Q: What does DFT-r2SCAN give for a pair made of C replacing O and Sn replacing Hf (C_O–Sn_Hf) in monoclinic HfO2 (net charge -2, at the O lattice position having 4 Hf atoms 2.14 to 2.25 Å away) (remark: such values missed their lab check, which had only other elements; the frozen core may make Hf's shifts 10 to 20% too large)?
A: The initial-state ΔBE(Hf 4f) vs. defect-free crystal (single atom at r = 2.6 Å from defect center) is -1.03 eV, the initial-state ΔBE(Hf 4f) vs. defect-free crystal (single atom at r = 2.8 Å from defect center) is -1.09 eV, the initial-state ΔBE(Hf 4f) vs. defect-free crystal (single atom at r = 2.9 Å from defect center) is -0.85 eV and the initial-state ΔBE(Hf 4f) vs. defect-free crystal (single atom at r = 3.5 Å from defect center) is -0.51 eV.

Q: What does DFT-r2SCAN give for Y replacing Hf (Y_Hf) in HfZrO4 [Pc] (polar o-phase, (001) planes stacked Hf/Zr/Hf/Zr, q = -1) (remark: such values missed their lab check, which had only other elements; the frozen core may make Hf's shifts 10 to 20% too large)?
A: The initial-state ΔBE(Hf 4f) vs. defect-free crystal (single atom at r = 3.5 Å from defect center) is -0.17 eV, the initial-state ΔBE(Hf 4f) vs. defect-free crystal (single atom at r = 3.6 Å from defect center) is -0.19 eV and the initial-state ΔBE(Hf 4f) vs. defect-free crystal (single atom at r = 3.8 Å from defect center) is -0.21 eV.

Task: estimate the DFT-r2SCAN result for Ge replacing Hf (Ge_Hf) in HfSiO4 [I41/amd] (net charge -2 e) (remark: such values missed their lab check, which had only other elements).
Answer: mean initial-state Hf 4f binding energy shift of 4 atoms at 3.6 Å from the defect centre, relative to the pristine crystal -0.74 eV